Computed values

the reaction N2O* → N2* + O* on Ru(0001) precovered with 1.3 dmpd per nm² (1.59 nm² cell, dmpd: 2,4-dimethylpentadienyl) was studied in harmonic transition-state theory on optB88-vdW//rev-vdW-DF2 (remark: the same calculation in rev-vdW-DF2 missed its lab check on clean surfaces' barriers), where its log10(k_f/s⁻¹) at 200 °C equals 12.3, its log10(k_f/s⁻¹) at 300 °C equals 12.5, its log10(k_f/s⁻¹) at 400 °C equals 12.6, its log10 of the reverse rate constant in s⁻¹ at 300 °C, per site at unit coverages equals -10.7 and its log10 of the reactive sticking coefficient at 300 °C, neglecting site blocking by the layer equals 0.0.
Y on Hf's site next to interstitial Li in monoclinic HfO2 (P21/c) (charge -1, spin 1/2, about C1 symmetry, nucleus: Hf with 7 O at 2.05 to 2.26 Å, 5.62 Å from the atom with the most spin) was studied in PBEsol on HSE06 geometries (remark: this charge is never the stable one), where its net spin within the atom's Voronoi cell equals 0.015 electrons.
(CH3)2NNH2* → N(CH3)2* + NH2* on the Mo(110) surface with 1.7 PhEt nm⁻² preadsorbed (1.75 nm² cell, PhEt: ethylbenzene) was studied in optB88-vdW//rev-vdW-DF2 (remark: the same calculation in rev-vdW-DF2 missed its lab check on clean surfaces' barriers; the search may have missed a lower arrangement of the layer; the clean surface's cell may differ in width), where its coverage-induced shift of the transition-state energy from its clean-surface value, both relative to the gas phase equals 0.49 eV.
Within DFT-HSE06, magnesium substituting for gallium adjacent to fluorine substituting for nitrogen (MgGa–FN) in GaN (charge 0, spin 1/2, about C1 symmetry, nucleus: Mg with 1 F at 1.99 Å and 3 N at 2.01 to 2.02 Å, part of the defect, 3.32 Å from the atom with the most spin) (remark: this charge is never the stable one; the isotropic part lacks core polarization) is found to have an A_iso(²⁵Mg) of -1.86 MHz and a b(²⁵Mg) = (A∥ − a)/2 of -0.56 MHz.
A C atom (in C9H17N2O3Zr; bonded to 3 H and N; one of 3 alike) of the adsorbed product of the step O-Zr(C5H5)(NMe2)2* + O3 → O-Zr(C5H5)(NMe2)(NMeCH2-OOOH)* (earlier: ZrCp(NMe2)3 binds at O-H and loses NMe2 as HNMe2) on α-cristobalite SiO2 (101) with silanol number α_OH = 4.9 nm⁻² (single silanols) (coverage 0.61 × 10¹⁴ cm⁻²) was studied in r2SCAN ΔSCF on r2SCAN+rVV10 geometries (remark: not checked against measurements; the product may have lower forms), where its ΔBE(C 1s) relative to C bound to 3 H and N in CpZr(NMe2)3 vapor equals 0.45 eV, its initial-state part of the C 1s shift (relative to C bonded to 3 H and N in gaseous ZrCp(NMe2)3) equals 0.95 eV and its final-state C 1s core-level shift contribution relative to the C bonded to 3 H and N in free ZrCp(NMe2)3 molecules equals -0.50 eV.
A C atom (bonded to 3 H and Si; one of 3 alike) of intact adsorbed SiMe4 on clean (0001) surface of β-Si3N4 (coverage 0.67 × 10¹⁴ cm⁻²) was studied in r2SCAN ΔSCF on r2SCAN+rVV10 geometries (remark: its lab check passed, but had no case like this; the surface is metastable, as it has a lower form; at best metastable, as a reacted form is lower), where its C 1s core-level binding energy (CLBE, from the surface's pre-adsorption vacuum level, aligned to one measured peak) equals 290.19 eV.
Within HSE06 ΔSCF on r2SCAN geometries, a Zn atom (neighbours O at 1.87, 1.89 and 2.02 Å; nearest metal Zn at 2.65 Å; 2.58 Å from the defect) at interstitial H (charge +1; as a hydroxyl; nearest metals Zn at 2.2 Å, Ga at 2.3 Å, Zn at 2.4 Å, Zn at 2.6 Å and Ga at 2.6 Å) in a-GaZnO (Ga:Zn = 1:1) (remark: not checked against measurements; a learned potential made the glass; without the cell's charged background, about 0.2 eV higher per unit of positive charge) is found to have a ΔE_B(Zn 2p) with respect to the pristine-film Zn average of 0.94 eV.
Within PBE0-D3(BJ)/SMD//B3LYP-D4, the reaction of Si(NHSiH3)(NH2)2-NHSiH3 (Si3N4 cluster model) with two HF in water to break the Si–N bond (3 more waters included explicitly, 1 mol dm⁻³ etchant with its components already associated, proceeds associatively) (remark: this method missed its lab check) is found to have a Gibbs free energy of the reactant complex relative to the separated reactants at 25 °C of -17.3 kJ/mol, a G(TS1) − G(separated reactants) for Si–F bond formation with H transfer at 25 °C of 8.5 kJ/mol, a ΔG of the first intermediate (adduct) vs. separated reactants at 25 °C of -47.3 kJ/mol, a TS2 free energy vs. free reactants (2 H transfers, 25 °C) of -45.7 kJ/mol, a G(INT2, adduct) − G(separated reactants) at 25 °C of -72.0 kJ/mol and a ΔG‡ for Si-F bond formation via TS3 measured from the separated reactants at 25 °C of -33.4 kJ/mol.
Within rev-vdW-DF2, the band of the O-H stretch of hydrogen-bonded OH bonded to Si (9 modes per cell) at the reacting site before the step O-H* + MoO2Cl2 → O-MoO2Cl* + HCl on (0001) face of 4H-SiC with each surface silicon capped by a single OH group (in-plane cell area of 1.0 nm²) (remark: an idealized termination) is found to have an intensity-weighted ⟨ν̃_harm⟩ of 3492 cm^-1.
Within binary-encounter-Bethe (BEB) theory on G0W0 levels//ωB97X-D3(BJ), gaseous W(CO)4(N2) (name: tetracarbonyl(dinitrogen)tungsten) (remark: not checked against measurements) is found to have a σ_ion (total, electron impact, 8 eV) of 0.0215 Å², a σ_ion (total, electron impact, 10 eV) of 1.12 Å², a σ_ion (total, electron impact, 12 eV) of 2.19 Å², a σ_ion (total, electron impact, 15 eV) of 3.58 Å², a σ_ion (total, electron impact, 20 eV) of 7.49 Å² and a σ_ion (total, electron impact, 30 eV) of 13.9 Å².
Within DD-PBE0, a substitutional chlorine impurity (Cl_O) in an amorphous oxide of In and Zn in the atomic ratio 1:1 (O site with Zn–O = 1.95 Å and In–O = 2.05, 2.11 Å before defect formation) (remark: a learned potential made the glass; not checked against measurements; one site in one model; includes a lasting rearrangement of the glass) is found to have a Fermi level, counted upwards from the conduction band minimum, at which the ion takes two electrons and parts into a neutral O vacancy and a distant ion (charge +1) of 0.51 eV.
Within ωB97M-V/C-PCM//B3LYP-D4, HF2⁻ attack in water that cleaves the Ge–O bond of Ge(OH)3-OSiH3 (a molecular model of SiGe oxide) (no further explicit solvent waters, etchant at 1 M, associative pathway) (remark: this method missed its lab check; with so few waters the barrier may be far off) is found to have an activation free energy at 25 °C (largest rise from the reactants or any earlier minimum) of 30.0 kJ/mol and a log₁₀(k_TST/s⁻¹) per bond (25 °C, [etchant] = 1 M) of 7.5.